Formula; Symmetry; System; Theory; Remark; Result
Cs2GeBr3Cl2I; Cm; -; mBEEF; -; electron effective mass 0.54 m₀
MgV4GaC2 (magnesium vanadium gallium carbide); P-6m2; neutral Ga on the Mg site (Ga_{Mg}), 32 atoms/cell; r²SCAN; -; mean density of states in a window of roughly ±0.4 eV centred on E_F 0.580 states/eV per atom
intermetallic FeMn2Co3Pt4; Amm2; -; PET-OMat-S (machine-learned potential); doubtful: the cell and its end members may not have kept one structure; mixing energy relative to FeCo5Pt4 and FeMn5Pt4 in the Amm2 structure -29.64 meV per atom
intermetallic Sr2PtAl (11-20) surface; R3m; film 4.3 angstroms in thickness; MS-B86bl; doubtful; mean density of states in a window of roughly ±0.2 eV centred on E_F 0.560 states/eV per atom
SnPtS2Se2; C2; Fe substituting for Sn, 1 in 4; r²SCAN+rVV10; -; "total spin moment m_s of the cell 4 Bohr magnetons; largest local spin magnetic moment μ_spin 3.305 Bohr magnetons"
intermetallic Mg2Y3Sc (101) surface; P4/mmm; film 7.0 angstroms in thickness; v2-sregTM; -; mean density of states in a window of roughly ±0.2 eV centred on E_F 1.582 states/eV per atom
ordered Sn0.6Si0.1Ge0.3; Imm2; -; AM05; doubtful: it includes the strain energy of another functional's geometry; formation energy 0.1 eV per atom
NaBC; P-6m2; -; PBEsol; -; "C33 220.5 GPa; C44 47.55 GPa; isotropic Poisson ratio (VRH) 0.186; aggregate compressional wave velocity V_P 10.35 km s⁻¹; transverse sound velocity v_t of the polycrystalline aggregate 6.423 km s⁻¹; Debye temperature derived from elastic moduli 997.3 K"